Simulation summary

With r2SCAN, we obtain for Li4HfS4 [I-42m] an electron band mass of 0.72 m0.